DFT results

Crystal; Symmetry; Case; Theory; Remark; E_f [eV]
Y₂IrGa; P4/mmm; neutral N interstitial defect, 32-atom supercell, referenced to the pure elements; PET-MAD-S 1.6 (machine-learned potential); -; -2.2
Sr₂Pd₃AsP₂; Immm; neutral vacant Pd site (site 2 of 4), 32-atom supercell, referenced to the pure elements; rev-vdW-DF2; doubtful: it includes the strain energy of another functional's geometry; 1.0
LiSc2NbO6; R3; neutral Nb vacancy, 40-atom cell, from the pure elements; WC; doubtful: it includes the strain energy of another functional's geometry; 16.7
Pb₇S₆Se; R-3; neutral vacant S site, 28-atom supercell, referenced to the pure elements; PET-MAD-S 1.6 (machine-learned potential); -; 2.9
ZrMo₂N₃; P6₃/mcm; neutral vacant Mo site, 36-atom supercell, referenced to the pure elements; WC; doubtful: it includes the strain energy of another functional's geometry; 1.5
Sr₂WAgO₆; C2/m; neutral H interstitial defect, 30-atom supercell, referenced to the pure elements; r2SCAN; -; -1.1
CaCd₃O₄; P4/mmm; neutral vacant Cd site (site 2 of 2), 32-atom supercell, referenced to the pure elements; SevenNet-l3i5 (machine-learned potential); -; 3.3
Mo2V2S5Te3; P3m1; neutral Te vacancy (site 1 of 3), 36-atom cell, from the pure elements; r2SCAN+rVV10; -; 1.8